At the r²SCAN level, V on W's site in W (space group Pm-3n) (the lowest of the inequivalent sites) shows a V Bader charge of 0.91 e, an atomic magnetic moment of vanadium of 0 μ_B, a defect relaxation volume of -2.5 Å³ and a closest V-W contact of 2.47 Å. According to harmonic transition-state theory on RPBE//rev-vdW-DF2, ZrBr* → Zr* + Br* on the Si-terminated ZrSi₂(021) surface (c < a < b setting) has a log10 of the forward rate coefficient in s⁻¹ at 200 °C of -2.8, a log10 of the forward rate coefficient in s⁻¹ at 300 °C of -0.1, a log10 of the forward rate coefficient in s⁻¹ at 400 °C of 1.7 and a log10(k_rev/s⁻¹) at 300 °C, per site at unit coverages of 7.3. According to ωB97X-D3(BJ), the gas-phase ligand exchange RhCl3 + Si(CH3)3(N(CH3)2) → Rh(N(CH3)2)Cl2 + SiCl(CH3)3 has a length of the reacting Si–N bond in the second reactant of 1.74 Å, a MBO of the reacting Si–N bond in reactant 2 of 1.07 and a Hirshfeld charge on Si in the second reactant of 0.41 e. According to DD-r²SCAN + one-dimensional multiphonon theory with HSE06 coupling, a Ge vacancy (V_Ge) in rutile GeO₂ (space group #136) (net spin 2 μB at charge -2 and 1 μB at charge -3) (remark: the carrier changes its orbital on the way; from an extrapolated curve; such values missed their lab check badly, and real capture can be far faster) has a σ_n(T = 300 K) for direct multiphonon capture of an electron at a defect of charge -2 of 3e-20 cm². According to transition-state theory with Eckart tunneling on PW6B95-D3(BJ)//ωB97X-D3(BJ), the gas-phase ligand exchange Al(CH3CH(CH3)O)(CH3)2 + SiCl(CH3)3 → Al(CH3CH(CH3)O)(CH3)Cl + Si(CH3)4 (remark: not checked against measurements) has a log10 of the bimolecular rate constant in cm³/(molecule·s) at 100 °C (high-pressure limit) of -27.4, a log10 of the bimolecular rate constant in cm³/(molecule·s) at 200 °C (high-pressure limit) of -25.1, a log10 of the bimolecular rate constant in cm³/(molecule·s) at 300 °C (high-pressure limit) of -23.6 and a log10 of the bimolecular rate constant in cm³/(molecule·s) at 400 °C (high-pressure limit) of -22.5. According to DD-r²SCAN, Au on Zn's site in wurtzite ZnO (space group P63mc) (net spin 1 μB at charge +2 and 0 μB at charge +1) (remark: such values missed their lab check) has a vertical emission energy for radiative capture of an electron by the defect in charge state +2 of 2.14 eV and a vertical optical ionization energy, hole to the valence band, initial charge state +2 of 1.21 eV. At the r²SCAN with HSE06 band edges level, Bi on C's site in Si2CN4 (space group Aea2) (remark: spin-orbit coupling matters here, and is left out; the carriers may be the host's own; a charge may not be stable; the host's gap may be too narrow; this method missed its lab check) shows a double acceptor level (-2/-1) above E_v of 4.63 eV and a double acceptor level (-2/-1) below E_c of 1.14 eV. At the BEEF-vdW on rev-vdW-DF2 geometries level, an ordered monolayer of the amine C8H19N (R-NH2 → RNH2*, R = octyl) on bare Al(111) (4.15 molecules per nm², 2 per cell) (remark: not checked against measurements; a thicker slab binds a little more weakly) shows a reaction energy per molecule relative to the uncoated surface and gas-phase molecules (negative = favorable) of -0.93 eV. According to HSE06 on r²SCAN geometries, an In atom (bonded to 5 O; 2.94 Å from the defect) at interstitial H (charge -1; as H on metal; nearest metals Zn at 1.6 Å, Zn at 1.8 Å, Zn at 2.9 Å, In at 2.9 Å and In at 3.1 Å) in a-In-Zn-O (cation ratio In:Zn = 2:1) (remark: such values missed their lab check, which had only other elements; a learned potential made the glass; usually not the lowest form at this charge) has an indium-115 quadrupolar coupling C_Q of 143 MHz. According to r²SCAN molecular dynamics, one impact of a neutral 5 eV Cl atom on bare Cu(111) (incident along the normal, on a line that passes 0.71 Å from Cu at the top and 1.90 Å from Cu at the top, slab at 0 K) (remark: the total energy wasn't well conserved; one trajectory, not a mean) has a max. recoil energy (target Cu atoms) of 4.53 eV. At the r²SCAN level, cubic SrTiO₃:Y (Pm-3m) with Y_Sr on 3.7% of Sr sites, 6.2×10²⁰ cm⁻³ (periodic array of neutral dopants, at the undoped r2SCAN lattice, no spin-orbit coupling) (remark: not checked against measurements; forms that distort the whole host were lower) shows a rigid-band E_F − E_CBM of the pure host at equal electron concentration of 0.112 eV and a N(E_F) of the undoped host with rigid bands filled to the same electron concentration of 9.3e+21 per eV per cm³. At the r²SCAN+rVV10 level, one Sn adatom on Si(111):Cl (one Cl on each surface Si) (remark: the adatom is metastable, as it's lower once it enters or rearranges the surface) shows a d_min(adatom–Cl) at the lowest-energy adsorption site of 2.80 Å, a Δz from the clean surface's topmost atom, at the most stable binding site of 0.71 Å and a magnitude of the adatom's Hirshfeld magnetic moment (spin only) at the lowest-energy site of 0.00 μ_B. At the r²SCAN+rVV10 level, orthorhombic antipolar Hf₀.₅Zr₀.₅O₂ (space group No. 61, Pbca) containing calcium on 6.25% and tantalum on 12.5% of its cation sites (stress-free, one quasi-random Hf13Zr13Ta4Ca2O64 cell) (remark: not checked against measurements) shows an E − E_Pca2_1 of -15.0 meV per formula unit. At the HSE06 on r²SCAN+rVV10 geometries level, Hf₀.₅Zr₀.₅O₂ (Pca2₁) doped with Sn at 6.25% of the cation sublattice ((111) film at -2% biaxial strain, one quasi-random Hf15Zr15Sn2O64 cell, uniform polarization reversal through the tetragonal structure) (remark: not checked against measurements) shows a switching barrier E_b of 37.8 meV per formula unit. According to harmonic transition-state theory on r²SCAN+rVV10//rev-vdW-DF2, the reaction HCOOH* + F* → HCOO* + HF* on Rh(111) precovered with 9.9 F per nm² (1.01 nm² cell) (remark: the same calculation in rev-vdW-DF2 missed its lab check on clean surfaces' barriers; an adsorbed state may be short-lived; only an estimate, as no saddle converged; the slab's lower magnetic state isn't used) has a log10(k_rev/s⁻¹) at 300 °C, per site at unit coverages of 2.1. At the HSE06 on r²SCAN geometries level, a Ga atom (with a share of the trapped electrons; neighbours O at 1.90, 1.91 and 1.92 Å; nearest metal In at 2.68 Å; 2.62 Å from the defect) at an O vacancy holding one H (charge -1; as H on metal; the missing O was bonded to 3 Ga; nearest metals Ga at 2.0 Å, Ga at 2.0 Å, Ga at 2.6 Å, In at 3.2 Å and Ga at 3.3 Å) in a-In-Ga-O (cation ratio In:Ga = 1:2) (remark: such values missed their lab check; a learned potential made the glass; metals trap two of the electrons, and in HSE06 such forms are almost never as stable as charge +1) shows a C_Q(⁷¹Ga) of -12.5 MHz and a quadrupolar asymmetry parameter η_Q of 0.31. At the r²SCAN level, an interstitial As atom (Asᵢ) in 4H-SiC (remark: the spin is unsure; a lower state may be missing; the guest may have taken a host atom's site; this charge state isn't settled) shows a local magnetic moment on the As atom in charge state +1, within its PAW sphere of 0.00 μ_B. At the r²SCAN+rVV10 with PBEsol's Born charges and ε∞ level, rs-SrO (16-f.u. supercell, 8 Sr replaced with Ba) (one quasi-random cell, stress-free, space group P1, pseudocubic axes a ≤ b ≤ c, single domain at 0 K and fixed strain) (remark: not checked against measurements) shows an a-axis relative permittivity between −1 and +1 MV/cm of 40.9, a ΔP_a at E = 1 MV/cm (stiffer polarity) of 3.50 μC/cm2, an energy storage density at 1 MV/cm along the a axis, in the stiffer sense of 1.71 J/cm³, a change in a-axis polarization from 0 to 1 MV/cm for the field polarity with the larger response of 3.57 μC/cm2 and a volumetric energy density on charging to 1 MV cm⁻¹ in the dielectrically softer sense along a of 1.75 J/cm³. At the HISS level, an interstitial Ag atom (Agᵢ) in corundum (Al₂O₃) (net spin 2 μB at charge +3 and 1 μB at charge +2) (remark: the same atoms are lower as another defect; such values missed their lab check) shows a PL band width W(0 K) for electron capture by the +3 state of 0.72 eV. At the ωB97X-D3(BJ) level, gaseous Ti(NHMe)(NMe2)3⁺ (doublet, cation of: tris(dimethylamido)(methylamido)titanium) shows a minimum Hirshfeld-partitioned net spin population of an N(CH₃)₂ ligand of 0.01 and a highest sum of Hirshfeld atomic spin populations over one dimethylamido ligand of 0.92. At the LAK on r²SCAN geometries level, a Ga atom (bonded to 5 O; to 4 O without the defect; 3.28 Å from the defect) at an O vacancy (charge +2; the missing O was bonded to 3 Ga; nearest metals Ga at 1.7 Å, Ga at 2.1 Å, Ga at 2.2 Å, Ga at 2.5 Å and Ga at 3.3 Å) in amorphous In-Ga oxide (In:Ga = 1:5) (remark: such values missed their lab check; a learned potential made the glass) shows a C_Q(⁷¹Ga) of 14.3 MHz. According to PBEsol ΔSCF on r²SCAN+rVV10 geometries, a C atom (bonded to H, 2 C and Co; one of 5 alike) of intact adsorbed CoCp(CO)2 on hydroxylated m-ZrO₂(-111) slab with 4.5 bridge-bonded OH per nm² of surface (coverage 0.75 per nm²) (remark: not checked against measurements) has a core-level C 1s binding-energy shift (relative to C bonded to H, 2 C and Co in gaseous CoCp(CO)2) of -0.56 eV. At the transition-state theory on RPBE//r²SCAN+rVV10 level, the reaction SiHCl3(g) → SiCl3* + H* (dissociative adsorption; SiCl3 goes to the Ge rest atom and H to the Ge adatom) at an adatom and the nearest rest atom (bare Ge and bare Ge) on clean Ge(111)-2×2 with adatoms (1.66 nm² cell) (remark: r2SCAN+rVV10 missed its lab check on barriers) shows a log10 r (r in s⁻¹ per free site), from the gas phase at 1 Torr and 300 °C of -8.5, a log10 r (r in s⁻¹ per free site), from the gas phase at 1 Torr and 400 °C of -7.0 and a log10 r (r in s⁻¹ per free site), from the gas phase at 1 Torr and 500 °C of -6.0. According to r²SCAN, the Hf–H complex (Hf_Y–Hᵢ) in cubic Y₂O₃ (in its lowest form at each charge) (remark: not checked against measurements) has a P_min (q = 0), lowest principal value of the elastic dipole tensor P_ij (P > 0 for expansion) of -6.9 eV, a second-largest principal component of the elastic dipole tensor for charge state 0 (positive if the defect expands the lattice) of -4.9 eV and a largest eigenvalue of the defect force-dipole tensor at charge 0 (positive when the defect expands the lattice) of -2.6 eV.